DFT (PBEsol) predicts that RbInS2 in I-42d, #122 has a hole mass (harmonic mean over directions) of 0.760 m_e. PET-OMat-S (machine-learned potential) gives CsCl-type MnNi (ε_biax = +2.4% in the (110) plane) (remark: not the ground state) an energy relative to the unstrained cell of 11.33 meV/atom and a mean in-plane stress, positive in tension of 5.869 GPa. DFT (PBEsol) gives Ga3N2P in P3m1 a lattice constant a of 3.386 Å, a lattice constant c of 16.86 Å, a density of 5.318 g/cm³ and a mean distance to the nearest neighbour of 2.030 Å. EAM (force field) predicts that ZrTaCu2 in P4mm, #99 has a volume of 15.4 Å³ per atom. PET-OMat-S (machine-learned potential) predicts that Pt4B3 in C2/c, #15 has a volume of 12.3 Å³ per atom. DFT (PBEsol) predicts that K2HgO2 in I4/mmm, #139 (uniaxially strained by +1% along [110], zero transverse strain) has a lowest optical phonon at the zone centre (negative if imaginary) of 80.22 cm⁻¹, a mean electronic relative permittivity of 3.147 and a long-wavelength refractive index (mean over directions) of 1.774. BLYP gives ZrTiN2 in R-3m (+3% biaxial strain in the (0001) plane) a density of states within about 0.2 eV of the Fermi level of 0.434 states/eV per atom, an energy relative to the unstrained cell of 25.53 meV/atom and a mean in-plane stress, positive in tension of 11.69 GPa. DFT (PBEsol) predicts that GaSn4 in Ccce (remark: doubtful) has a density of states within about 0.2 eV of the Fermi level of 0.551 states/eV per atom. DFT (r2SCAN) predicts that WMo in Amm2, #38 (under uniaxial strain of -1.5% in the [010] direction) has a calculated band gap of 0.00 eV. DFT (PBEsol) predicts that GeSiO4 in P-42_1m, #113 has a mean electron mass of 0.35 electron masses. DFT (r2SCAN) predicts that HfTiN2 in C2/m, #12 (ε_biax = +2.4% in the (001) plane) has a density of states within about 0.2 eV of the Fermi level of 0.428 states/eV per atom, an energy relative to the unstrained cell of 20.57 meV/atom and a mean in-plane stress, positive in tension of 12.47 GPa. PW91 gives half-Heusler yttrium platinum bismuthide (under uniaxial strain of +0.8% in the [001] direction) an energy relative to the unstrained cell of 0.496 meV/atom and a uniaxial stress, positive in tension of 0.803 GPa.